DFT results

Task: estimate the LDA result for BiSbSTe₂ [Cm].
Answer: CBM effective mass 0.22 m₀

Task: estimate the vdW-DF-cx result for CaYSe₂ [P4/mmm].
Answer: DOS within ~0.4 eV of EF 0.309 states/eV per atom

Q: What does HSE06 give for YSc₃GaN₅ [Imm2]?
A: The calculated E_gap is 1.50 eV.

Task: estimate the PBEsol result for a neutral vacancy on the Pd sublattice (V_Pd) (5-fold site) in Ba₂Pd₃Ga₄Sn [C222] (30 atoms per supercell, pure elements as reference).
Answer: formation energy E_f 1.61 eV

Task: estimate the HSE06+D3 result for a nanosheet of PdSe₆I₂ [P1̄] (number of layers: 2).
Answer: EA 4.33 eV

Q: What does r²SCAN+SOC give for a neutral vacancy on the Cu sublattice (V_Cu) in Pd₅CuSn₂ [Pbam] (cell size N_atoms = 32)?
A: The DOS within ~0.4 eV of EF is 0.329 states/eV per atom.

Task: estimate the SCAN result for P substituting for As (P_As) in B₃As₂Sb [I4̄m2] (1 of 10 replaced).
Answer: calculated width of the largest electronic gap close to EF 1.009 eV and calculated occupied-unoccupied gap 1.009 eV

Q: What does rVV10 give for a nanosheet of ZrSn₂Se₆ [P3̄1m] (1 layer thick)?
A: The calculated lowest direct bandgap is 0.453 eV.